Calculated properties

1. bare TiN(100) surface, surface Ti atom (bonded to 5 N, and to O of the adsorbate; 0.1 Å below the adsorbate-free surface's top heavy atom; one of 4 alike) beside the adsorbed product of the step W(CO)6 → W(CO)5* + CO*, areal coverage of 0.86 per square nanometer: r2SCAN+rVV10 (remark: the program warned about the relaxation's electronic state; the product may have lower forms) d_min(Ti–N) 2.07 Å, largest bonded Ti–N distance 2.13 Å, bond length between surface Ti and adsorbate O 2.21 Å